* Ti5VIr2 (P-4m2, tetragonal): r2SCAN (remark: metallic, and in good metals electrons carry most of the heat) Pugh ratio (K/G) 3.56, longitudinal sound velocity vL 5.24 km/s, shear sound velocity 2.37 km/s, mean sound velocity vm 2.67 km/s, characteristic Debye temperature Θ 321 K, minimum phonon thermal conductivity 0.90 W m-1 K-1
* Fe2Pd3Au (P4/mmm, tetragonal): r2SCAN (remark: metallic, and in good metals electrons carry most of the heat) Pugh ratio (K/G) 3.53, longitudinal sound velocity vL 4.45 km/s, shear sound velocity 2.02 km/s, mean sound velocity vm 2.28 km/s, characteristic Debye temperature Θ 278 K, minimum phonon thermal conductivity 0.79 W m-1 K-1
* GeB4O7 (Pmn2_1, orthorhombic): r2SCAN Pugh ratio (K/G) 1.09, longitudinal sound velocity vL 8.99 km/s, shear sound velocity 5.77 km/s, mean sound velocity vm 6.34 km/s, characteristic Debye temperature Θ 933 K, minimum phonon thermal conductivity 2.8 W m-1 K-1
* RhPtSn4 (P4/mmm, tetragonal): r2SCAN (remark: metallic, and in good metals electrons carry most of the heat) Pugh ratio (K/G) 3.00, longitudinal sound velocity vL 4.03 km/s, shear sound velocity 1.94 km/s, mean sound velocity vm 2.18 km/s, characteristic Debye temperature Θ 232 K, minimum phonon thermal conductivity 0.56 W m-1 K-1
* CoV3(PO4)6 (P1, triclinic): r²SCAN+U Pugh ratio (K/G) 1.48, longitudinal sound velocity vL 6.21 km/s, shear sound velocity 3.71 km/s, mean sound velocity vm 4.10 km/s, characteristic Debye temperature Θ 525 K, minimum phonon thermal conductivity 1.4 W m-1 K-1
* ZrCo2P2 (I4/mmm): r2SCAN (remark: metallic, and in good metals electrons carry most of the heat) Pugh ratio (K/G) 1.76, longitudinal sound velocity vL 7.12 km/s, shear sound velocity 4.05 km/s, mean sound velocity vm 4.50 km/s, characteristic Debye temperature Θ 576 K, minimum phonon thermal conductivity 1.6 W m-1 K-1
* Sr2MgAg (P4/mmm, tetragonal): r2SCAN (remark: metallic, and in good metals electrons carry most of the heat) Pugh ratio (K/G) 2.11, longitudinal sound velocity vL 3.25 km/s, shear sound velocity 1.75 km/s, mean sound velocity vm 1.96 km/s, characteristic Debye temperature Θ 181 K, minimum phonon thermal conductivity 0.36 W m-1 K-1
* ordered Zr0.75Ti0.25Zn (P4/mmm, tetragonal): r2SCAN (remark: metallic, and in good metals electrons carry most of the heat) Pugh ratio (K/G) 2.13, longitudinal sound velocity vL 5.17 km/s, shear sound velocity 2.78 km/s, mean sound velocity vm 3.10 km/s, characteristic Debye temperature Θ 355 K, minimum phonon thermal conductivity 0.88 W m-1 K-1
* Se2S (P1, triclinic): r²SCAN+rVV10 Pugh ratio (K/G) 1.86, longitudinal sound velocity vL 2.63 km/s, shear sound velocity 1.47 km/s, mean sound velocity vm 1.64 km/s, characteristic Debye temperature Θ 160 K, minimum phonon thermal conductivity 0.33 W m-1 K-1
* C13H32Br2N2O2 (P1, triclinic): r²SCAN+rVV10 Pugh ratio (K/G) 2.28, longitudinal sound velocity vL 3.46 km/s, shear sound velocity 1.82 km/s, mean sound velocity vm 2.03 km/s, characteristic Debye temperature Θ 295 K, minimum phonon thermal conductivity 0.94 W m-1 K-1
* SrAg6As2 (P4/mmm, tetragonal): r2SCAN (remark: metallic, and in good metals electrons carry most of the heat) Pugh ratio (K/G) 3.19, longitudinal sound velocity vL 3.57 km/s, shear sound velocity 1.68 km/s, mean sound velocity vm 1.89 km/s, characteristic Debye temperature Θ 207 K, minimum phonon thermal conductivity 0.52 W m-1 K-1
* ZnZr4N2S (P-6m2, hexagonal): r2SCAN (remark: metallic, and in good metals electrons carry most of the heat) Pugh ratio (K/G) 1.71, longitudinal sound velocity vL 6.51 km/s, shear sound velocity 3.73 km/s, mean sound velocity vm 4.15 km/s, characteristic Debye temperature Θ 495 K, minimum phonon thermal conductivity 1.2 W m-1 K-1
* PrPt5 (P6/mmm, hexagonal): r2SCAN (remark: metallic, and in good metals electrons carry most of the heat) Pugh ratio (K/G) 2.53, longitudinal sound velocity vL 4.27 km/s, shear sound velocity 2.17 km/s, mean sound velocity vm 2.43 km/s, characteristic Debye temperature Θ 274 K, minimum phonon thermal conductivity 0.68 W m-1 K-1
* HfNb2Ga (Cmcm, orthorhombic): r2SCAN (remark: metallic, and in good metals electrons carry most of the heat) Pugh ratio (K/G) 2.57, longitudinal sound velocity vL 4.83 km/s, shear sound velocity 2.45 km/s, mean sound velocity vm 2.74 km/s, characteristic Debye temperature Θ 309 K, minimum phonon thermal conductivity 0.78 W m-1 K-1
* La3PO3 (C2/m, monoclinic): r2SCAN Pugh ratio (K/G) 3.22, longitudinal sound velocity vL 4.69 km/s, shear sound velocity 2.20 km/s, mean sound velocity vm 2.47 km/s, characteristic Debye temperature Θ 268 K, minimum phonon thermal conductivity 0.67 W m-1 K-1
* C18H8N4Se2Te2 (P-1, triclinic): r²SCAN+rVV10 (remark: metallic, and in good metals electrons carry most of the heat) Pugh ratio (K/G) 2.26, longitudinal sound velocity vL 3.12 km/s, shear sound velocity 1.65 km/s, mean sound velocity vm 1.84 km/s, characteristic Debye temperature Θ 233 K, minimum phonon thermal conductivity 0.65 W m-1 K-1
* K9Fe2S7 (P213): r²SCAN+rVV10 Pugh ratio (K/G) 2.13, longitudinal sound velocity vL 4.24 km/s, shear sound velocity 2.28 km/s, mean sound velocity vm 2.54 km/s, characteristic Debye temperature Θ 251 K, minimum phonon thermal conductivity 0.54 W m-1 K-1
* LaCoRhAs2 (P4/nmm): r2SCAN (remark: metallic, and in good metals electrons carry most of the heat) Pugh ratio (K/G) 1.89, longitudinal sound velocity vL 5.31 km/s, shear sound velocity 2.96 km/s, mean sound velocity vm 3.30 km/s, characteristic Debye temperature Θ 379 K, minimum phonon thermal conductivity 0.93 W m-1 K-1
* LaYGa3 (Cmcm, orthorhombic): r2SCAN (remark: metallic, and in good metals electrons carry most of the heat) Pugh ratio (K/G) 1.33, longitudinal sound velocity vL 4.90 km/s, shear sound velocity 3.01 km/s, mean sound velocity vm 3.32 km/s, characteristic Debye temperature Θ 343 K, minimum phonon thermal conductivity 0.73 W m-1 K-1
* MgTe6O13 (R-3): r2SCAN Pugh ratio (K/G) 1.34, longitudinal sound velocity vL 4.04 km/s, shear sound velocity 2.47 km/s, mean sound velocity vm 2.73 km/s, characteristic Debye temperature Θ 334 K, minimum phonon thermal conductivity 0.84 W m-1 K-1
* IrPtAl2 (Cmmm): r2SCAN (remark: metallic, and in good metals electrons carry most of the heat) Pugh ratio (K/G) 2.21, longitudinal sound velocity vL 5.28 km/s, shear sound velocity 2.81 km/s, mean sound velocity vm 3.13 km/s, characteristic Debye temperature Θ 388 K, minimum phonon thermal conductivity 1.0 W m-1 K-1
* Sc3RhPd2Sn3 (P-62m): r2SCAN (remark: metallic, and in good metals electrons carry most of the heat) Pugh ratio (K/G) 2.14, longitudinal sound velocity vL 4.99 km/s, shear sound velocity 2.68 km/s, mean sound velocity vm 2.99 km/s, characteristic Debye temperature Θ 333 K, minimum phonon thermal conductivity 0.81 W m-1 K-1
* Ba2Zn4In3Al (P-4m2): r2SCAN (remark: metallic, and in good metals electrons carry most of the heat) Pugh ratio (K/G) 1.94, longitudinal sound velocity vL 3.64 km/s, shear sound velocity 2.01 km/s, mean sound velocity vm 2.24 km/s, characteristic Debye temperature Θ 229 K, minimum phonon thermal conductivity 0.50 W m-1 K-1
* TaNb8 (I4/mmm, tetragonal): r2SCAN (remark: metallic, and in good metals electrons carry most of the heat) Pugh ratio (K/G) 5.76, longitudinal sound velocity vL 4.81 km/s, shear sound velocity 1.81 km/s, mean sound velocity vm 2.05 km/s, characteristic Debye temperature Θ 233 K, minimum phonon thermal conductivity 0.68 W m-1 K-1